First-principles data

monoclinic zirconium dioxide, Te dopant on an O site, 4-coordinate O site, mean O–Zr bond length 2.21 Å, spin-only moments 0 μB (charge +4) and 1 μB (charge +3) | r2SCAN + one-dimensional multiphonon theory with HSE06 coupling (remark: it has rearranged away from the named sites; one charge is never the lowest (negative U); the host also self-traps holes; the repulsion is overstated; such values missed their lab check badly, and real capture can be far faster) | direct multiphonon capture cross-section at 300 K (hole capture at charge +3): 1.2e-23 cm²
OH-terminated α-quartz SiO₂(0001) with 9.7 geminal OH groups per nm², ordered monolayer of the silanetriol C11H26O4Si (O-H* + R-Si(OH)3 → O-Si(OH)2R* + H2O, R = 11-hydroxyundecyl), 4.87 molecules/nm², 1 per cell | rev-vdW-DF2 (remark: not checked against measurements; the silanes aren't cross-linked; includes a rearrangement of the surface) | reaction energy per molecule (from the uncoated surface and the gas, negative if favourable): -1.29 eV | reaction energy per area (from the uncoated surface and the gas, negative if favourable): -6.3 eV/nm²
gallium(III) arsenide (GaAs) [F4̄3m, #216], copper interstitial at the Ga-core 30-degree Shockley partial, Burgers vector 1/6⟨112⟩, line along ⟨110⟩, glide plane (111), core structure: glide set, with its core atoms paired along the line, one defect per 16.0 Å of line | HSE06 on r2SCAN geometries (remark: the same calculation in r2SCAN missed its lab check in Si; includes the potential of a charged line, which depends on the cell) | binding energy to the dislocation (positive if they attract, charge +1): 0.66 eV
4H-silicon carbide [P6₃mc, #186], Al dopant on a Si site, 4H polytype, charge 0, spin 1/2, on the hexagonal site of Si, about C1 symmetry, nucleus: Si with 4 C at 1.86 to 1.90 Å, 1.86 Å from the atom with the most spin | PBEsol on HSE06 geometries (remark: the cell is far too small for this state; sensitive to the k-mesh) | net spin on the atom (in its Voronoi cell): 0.005 electrons
YAl3N4 [Cm], Ga on Al's site, an ordered alloy, on the 2a site with 4 N neighbours at a mean 1.96 Å, with the pure elements as reservoirs | rev-vdW-DF2 with HSE06 band edges (remark: a lower state may be missing; not checked against measurements) | formation energy with Fermi level in mid gap: 1.77 eV | most stable charge with Fermi level in mid gap: 0.00 e
gas-phase ion-pair dissociation e⁻ + SiF₂Cl → SiFCl⁺ + F⁻ + e⁻ | r2SCAN-D4//ωB97X-D3(BJ) (remark: not checked against measurements) | thermochemical threshold energy at 0 K: 11.38 eV
Hf₀.₅Zr₀.₅O₂ (polar orthorhombic Pca2₁) doped with Mg on 3.12% of the cation sublattice and charge-balanced by vacancies on 1.56% of O sites, (111) thin film, in-plane biaxial strain +3%, one Zr₁₆Hf₁₅MgO₆₃ quasirandom supercell, homogeneous ferroelectric switching along the polar/spacer layer-exchange path | r2SCAN+rVV10 (remark: this method missed its lab check; another path to the same state is lower; real films switch at far lower fields) | intrinsic coercive field from the path's steepest slope (forward): 11.4 MV/cm | intrinsic coercive field from the path's steepest slope (backward): 10.0 MV/cm
ordered Hf₀.₅Zr₀.₅O₂ [P2₁, #4], Cu interstitial, ordered alloy, chemical potentials referenced to the elemental phases | hybrid DFT (HSE06) (remark: a lower state may be missing; not checked against measurements) | formation energy with Fermi level in mid gap: 3.20 eV | most stable charge with Fermi level in mid gap: 1 e | formation energy with Fermi level at valence band top (charge +3): -2.21 eV | formation energy with Fermi level at valence band top (charge +2): -1.82 eV | formation energy with Fermi level at valence band top (charge +1): 0.33 eV | formation energy with Fermi level at valence band top (charge -1): 9.58 eV
free-standing defect-free graphene with one W adatom, at 6% biaxial tensile strain | RPBE on r2SCAN+rVV10 geometries (remark: not checked against measurements; assumes that the spin changes freely) | barrier to pass through the sheet from where it lands: 2.43 eV
a-InGaZnO (In:Ga:Zn = 1:1:4), O atom (bonded to 1 Ga and 3 Zn at 1.86 to 2.08 Å), sample 4, generated by quenching, no defect introduced | DFT (r2SCAN) (remark: such values missed their lab check; a learned potential made the glass) | quadrupole coupling C_Q of ¹⁷O: -2.87 MHz | field-gradient asymmetry η: 0.17
gas-phase reaction SiH(NMe2)3 → Si(NMe2)2 + HNMe2 | transition-state theory on PBE0-D3(BJ) (remark: not checked against measurements) | log10 of the high-pressure rate constant in s⁻¹ (200 °C): -17.9 | log10 of the high-pressure rate constant in s⁻¹ (300 °C): -12.4 | log10 of the high-pressure rate constant in s⁻¹ (400 °C): -8.5
Ruddlesden-Popper Sr₃Ti₂O₇ with 1 La_Sr + 1 Al_Ti in a supercell of 2 formula units, lowest arrangement found, stress-free, space group Pm, the ideal Ruddlesden-Popper cell's axes a ≤ b | DFT-PBEsol (remark: the same calculation in PBEsol on the r2SCAN+rVV10 structure missed its lab check) | optical permittivity along a: 5.18 | optical permittivity along b: 5.18 | optical permittivity along c: 5.08
F_O in amorphous In-Ga-Zn-O (In:Ga:Zn = 4:1:1), 3-fold O site, pre-defect bonds to In of 2.11/2.11/2.11 Å | HSE06 (relaxed in HSE06) (remark: a learned potential made the glass; not checked against measurements; one site in one model; may include the glass's own relaxation) | transition level below conduction band (+1/-1): -0.89 eV
a-InGaZnO (In:Ga:Zn = 2:3:1), O atom (bonded to 4 In; 2.81 Å from the defect) at an O vacancy holding two H (charge +2; as one H on metal and a hydroxyl; the missing O was bonded to 2 In, 1 Ga and 1 Zn; nearest metals Ga at 1.8 Å, In at 2.2 Å, Zn at 2.5 Å, In at 2.5 Å and In at 3.6 Å) | LAK on r2SCAN geometries (remark: such values missed their lab check; a learned potential made the glass) | quadrupole coupling C_Q of ¹⁷O: 2.91 MHz
molybdenum disilicide (MoSi₂) [I4/mmm, #139], vacancy-mediated migration of Ru, on the Mo sublattice, in a pair with one Mo vacancy | RPBE on r2SCAN geometries (remark: the same calculation in r2SCAN missed its lab check; may not be converged with the cell's size; an upper bound) | activation energy of diffusion at a fixed vacancy concentration: 5.61 eV
A-type lanthana, Al-O pair (Al_La–Oᵢ), charge-state-specific ground-state geometry | DFT (r2SCAN) (remark: the pair may not be bound; not checked against measurements) | relaxation volume (charge 0): -3.7 Å³ | slope of the formation energy with tensile biaxial strain in the (001) plane (charge 0): 200 meV/% | slope of the formation energy with tensile strain under uniaxial stress along [100] (charge 0, minimum over orientations): -34 meV/% | slope of the formation energy with tensile strain under uniaxial stress along [100] (charge 0, maximum over orientations): 74 meV/%
a-InGaZnO (In:Ga:Zn = 5:1:3), O atom (neighbours Ga at 1.83 Å (which has 4 O), Zn at 1.96 Å (4 O), Zn at 2.05 Å (4 O), In at 2.48 Å (6 O); 2.5 Å from the defect) at interstitial H (charge -1; as H on metal; nearest metals In at 1.8 Å, Zn at 1.9 Å, In at 2.3 Å, Ga at 2.5 Å and Zn at 3.4 Å) | HSE06 ΔSCF on r2SCAN geometries (remark: not checked against measurements; a learned potential made the glass; usually not the lowest form at this charge; without the cell's charged background, about 0.2 eV higher per unit of positive charge) | core-level O 1s binding-energy shift (relative to its element's mean in the defect-free film): -0.14 eV
gas-phase ion-pair dissociation e⁻ + MgCl(SH) → Mg(SH)⁺ + Cl⁻ + e⁻ | PBE0-D3(BJ)//ωB97X-D3(BJ) (remark: not checked against measurements) | thermochemical threshold energy at 0 K: 8.48 eV
Si(100)-(2×1) with H-Si-Si-H surface dimers (one H per dimer atom), SiH3Cl adsorbed, 1.18 nm² of surface per supercell | HSE06-D3(BJ)//r2SCAN+rVV10 (remark: not checked against measurements) | molecular adsorption energy (negative if bound): -0.39 eV
gas-phase reaction ZrCp2Cl2 + HF → ZrCp2FCl + HCl | transition-state theory on ωB97M(2)//PBE0-D3(BJ) (remark: not checked against measurements; the barrier from the reactants' complex may be much higher) | log10 of the rate per molecule in s⁻¹ under 100 Pa of the co-reactant (200 °C): 0.1 | log10 of the rate per molecule in s⁻¹ under 100 Pa of the co-reactant (300 °C): 0.5 | log10 of the rate per molecule in s⁻¹ under 100 Pa of the co-reactant (400 °C): 0.7
H-terminated Ge(110) (one H per surface Ge atom), etch step (*Ge)(*GeH)2GeH + HF(g) + H2O(g) → (*Ge)(*GeH)GeHF + *GeH2 + H2O(g) (HF breaking the Ge-Ge chain bond, with H2O as the proton's relay), simulation box with 1.36 nm² in-plane area | transition-state theory on HSE06-D3(BJ)//r2SCAN+rVV10 with a ωB97M-V cluster correction (remark: r2SCAN+rVV10 missed its lab check on barriers; a lower path may exist) | log10 of the rate constant of crossing the barrier in s⁻¹ (from the adsorbed state, 25 °C): -27.6 | log10 of the rate constant of crossing the barrier in s⁻¹ (from the adsorbed state, 250 °C): -11.4 | log10 of the rate constant of crossing the barrier in s⁻¹ (from the adsorbed state, 600 °C): -2.8
cubic Y2O3 [Ia-3], C on O's site next to a vacancy of O, in the lowest form on its migration path | DFT (r2SCAN) (remark: a rival form or path lies close; not checked against measurements) | lowest principal value of the elastic dipole (positive if it expands the crystal) (charge 0): -8.8 eV | middle principal value of the elastic dipole (positive if it expands the crystal) (charge 0): 0.6 eV | highest principal value of the elastic dipole (positive if it expands the crystal) (charge 0): 6.3 eV
WC-type tantalum mononitride, B interstitial migration, path: the lowest for long-range travel within one plane | RPBE (remark: a rival form or path lies close; not checked against measurements) | migration volume (positive if pressure raises the barrier): -3.0 Å³ | slope of the migration barrier with tensile biaxial strain in the (001) plane: 134 meV/% | slope of the migration barrier with tensile strain under uniaxial stress along [100] (minimum over orientations): -44 meV/% | slope of the migration barrier with tensile strain under uniaxial stress along [100] (maximum over orientations): 224 meV/%
low-density amorphous InGaZnO₄ (4.75 g/cm³), O atom (bonded to 2 In and 1 Ga; 3.20 Å from the defect) at an O vacancy (charge 0; the missing O was bonded to 2 In and 1 Zn; nearest metals Zn at 1.6 Å, In at 1.9 Å, In at 2.5 Å, Ga at 3.0 Å and Ga at 3.5 Å) | LAK on r2SCAN geometries (remark: such values missed their lab check; a learned potential made the glass) | quadrupole coupling C_Q of ¹⁷O: 4.84 MHz